Simulation summary

Within SCAN+rVV10, V2FeS4 (Pm) (remark: doubtful: it includes the strain energy of another functional's geometry) is found to have a formation energy referenced to the P63/m phases of V₃S₄ and Fe₃S₄ of 18.78 meV/atom.